DFT results

Ag<sub>2</sub>MgSe<sub>2</sub> (P-42m) was studied in hybrid DFT (HSE06), where its calculated E<sub>g</sub> equals 1.23 eV.

Within DFT (r2SCAN), CsRbK2O2 (Pmn21) is found to have a V/N of 22.7 A^3/atom.

Within DFT (r2SCAN), Cs<sub>3</sub>AlO<sub>3</sub> (P2<sub>1</sub>/c) (gap: G0W0, wavelength: 589, thickness: 500) is found to have a calculated Kane energy at the minimum direct band gap of 0.00 eV.

Within r2SCAN+U, MnTi<sub>6</sub>TeO<sub>16</sub> (Cmmm) is found to have a formation energy from the elements of -2.85 eV per atom.

BaBe<sub>2</sub>As<sub>2</sub> (I4/mmm) was studied in DFT (r2SCAN), where its net magnetic moment μ equals 0.00 μ_B/atom.

Within r2SCAN+D4, chlorothiodithiazyl chloride (P2<sub>1</sub>) is found to have a V/N of 21.6 A^3/atom.

Within DFT-PBE, K<sub>2</sub>HfTe<sub>3</sub> (C2/m) is found to have a V/N of 36.0 A^3/atom.

Within DFT-PBE, Sr<sub>2</sub>ZnP<sub>2</sub> (Cmc2<sub>1</sub>) is found to have a net magnetic moment μ of 0.00 μ_B/atom.